compound & case & method & remark & result \\
\hline
pristine Cu(111) & bis(ethylcyclopentadienyl)ruthenium adsorbed on a full inhibitor layer of benzenethiol (bound by PhSH → C6H5S* + ½ H2; 5.4 per nm²), less one molecule per cell,, 1.48 nm² cell & r2SCAN+rVV10 & - & shortest distance from the molecule's H to an inhibitor's C 2.70 Å; vertical position of the precursor's Ru atom relative to the topmost non-hydrogen atom of the unperturbed layer, positive above 3.6 Å; adsorbate net charge from Bader analysis 0.00 e \\
amorphous Al$_{2}$O$_{3}$ with 7.2×10¹⁴ OH/cm² & bis(ethylbenzene)molybdenum adsorbed on a full inhibitor layer of acetylacetone (enol) (bound by Hacac + OH* → C5H7O2* + H2O; 3.6 per nm²), less one molecule per cell,, 1.11 nm² cell & r2SCAN+rVV10 & crowded by its periodic images; one patch of a glass that a learned potential made; the slab has a lower form & shortest distance from the molecule's H to an inhibitor's C 2.63 Å; vertical position of the precursor's Mo atom relative to the topmost non-hydrogen atom of the unperturbed layer, positive above 2.0 Å; adsorbate net charge from Bader analysis 0.00 e \\
bare Ru(0001) & tricarbonyl(1,3-cyclohexadiene)ruthenium adsorbed on a full inhibitor layer of ethanol (bound by EtOH → C2H5O* + ½ H2; 5.7 per nm²), 1.57 nm² cell & r2SCAN+rVV10 & it binds more strongly between the inhibitors & shortest distance from the molecule's H to an inhibitor's C 2.67 Å; vertical position of the precursor's Ru atom relative to the topmost non-hydrogen atom of the unperturbed layer, positive above 3.3 Å; adsorbate net charge from Bader analysis -0.01 e \\
amorphous Si$_{3}$N$_{4}$, surface groups: 4.3 NH$_{2}$/nm² + 4.3 NH/nm² & (cyclopentadienyl)tris(dimethylamido)hafnium adsorbed on a full inhibitor layer of benzotriazole (bound by benzotriazole + NH2* → C6H4N3* + NH3; 3.4 per nm²), less one molecule per cell,, 1.16 nm² cell & r2SCAN+rVV10 & one patch of a glass that a learned potential made; the slab has a lower form & shortest distance from the molecule's H to an inhibitor's C 2.60 Å; vertical position of the precursor's Hf atom relative to the topmost non-hydrogen atom of the unperturbed layer, positive above 0.3 Å; adsorbate net charge from Bader analysis 0.00 e \\
pristine W(110) & (cyclopentadienyl)tris(dimethylamido)hafnium adsorbed on a full inhibitor layer of ethanol (bound by EtOH → C2H5O* + ½ H2; 6.7 per nm²), less one molecule per cell,, 1.48 nm² cell & r2SCAN+rVV10 & the reference layer relaxed to a lower form & shortest distance from the molecule's H to an inhibitor's C 2.70 Å; vertical position of the precursor's Hf atom relative to the topmost non-hydrogen atom of the unperturbed layer, positive above 3.4 Å; adsorbate net charge from Bader analysis 0.01 e \\
model native oxide of Cu: Cu$_{2}$O(100), bridging OH coverage 5.6 per nm² & tricarbonyl(trimethylenemethane)ruthenium adsorbed on a full inhibitor layer of butanethiol (bound by BuSH + OH* → C4H9S* + H2O; 5.6 per nm²), 1.43 nm² cell & r2SCAN+rVV10 & - & shortest distance from the molecule's H to an inhibitor's C 2.69 Å; vertical position of the precursor's Ru atom relative to the topmost non-hydrogen atom of the unperturbed layer, positive above 3.8 Å; adsorbate net charge from Bader analysis -0.01 e \\